Computed values

Calculations on SrHf14Si9 [P1] (far pair) with DFT (r2SCAN) yield a density of states within about 0.4 eV of the Fermi energy of 0.495 states/eV per atom.
With hybrid DFT (HSE06), we obtain for Zr_Ta in TaWMo4Al2 [R-3m, rhombohedral] (1/4 substitution) a density of states within about 0.4 eV of the Fermi energy of 0.779 states/eV per atom.